Computed values

Crystal; Symmetry; Case; Theory; Result
PtSn2S3Se3; P3m1; uniaxially strained by +2.4% along [0001]; r2SCAN+D3(BJ); volume per atom 23.5 Å^3/atom
WTaNb; Imma; -; WC; calculated E_gap 0.00 eV
TiTa3CN3; P4mm; -; DFT (PBEsol); volume per atom 10.3 Å^3/atom
HfCdN2; R-3m; -; M06; calculated E_gap 3.44 eV